{"compound": "In2STeSe", "space_group": "#9", "method": "PET-OMAD-S+D3(BJ) (machine-learned potential)", "transverse speed of sound in a polycrystal [km/s]": 1.774, "elastic Debye temperature [K]": 194.0}
{"compound": "MgCdZnTe2Se", "space_group": "#5", "method": "PET-MAD-S 1.6 (machine-learned potential)", "transverse speed of sound in a polycrystal [km/s]": 1.871, "elastic Debye temperature [K]": 200.6}
{"compound": "In2Al2SbAs3", "space_group": "#8", "method": "PBEsol", "transverse speed of sound in a polycrystal [km/s]": 2.480, "elastic Debye temperature [K]": 274.9}
{"compound": "CsRbCdZnF6", "space_group": "#216", "method": "PET-MAD-S 1.6 (machine-learned potential)", "transverse speed of sound in a polycrystal [km/s]": 2.435, "elastic Debye temperature [K]": 322.6}
{"compound": "KRb2YI6 (potassium rubidium yttrium iodide)", "space_group": "#148", "method": "PBEsol", "transverse speed of sound in a polycrystal [km/s]": 0.900, "elastic Debye temperature [K]": 83.48}
{"compound": "CuAl5", "space_group": "C2/m", "method": "PBEsol", "transverse speed of sound in a polycrystal [km/s]": 3.126, "elastic Debye temperature [K]": 421.4}
{"compound": "Be3HgS2Se2", "space_group": "#42", "method": "PET-MAD-S 1.6 (machine-learned potential)", "transverse speed of sound in a polycrystal [km/s]": 2.878, "elastic Debye temperature [K]": 362.1}
{"compound": "AlB3PNAs2", "space_group": "Cm", "method": "HSE06", "transverse speed of sound in a polycrystal [km/s]": 5.168, "elastic Debye temperature [K]": 729.1}